First-principles data

- MgBeO2 (P3m1): r²SCAN theoretical band gap 5.3 eV
- (0001)-oriented beta-Si3N4 surface (#176), 4.4 Å thick film: HSE theoretical band gap 2.5 eV [measured: bulk Si3N4 (amorphous): band gap 5.0 eV (approximate value)]
- BiSb3Se6 (Cm): DFT-LDA theoretical band gap 0.0 eV
- ordered Hf0.5Zr0.5Se1.5Te0.5 (#11), two-dimensional structure, number of layers: 1: PBE+D3(BJ) theoretical band gap 0.0 eV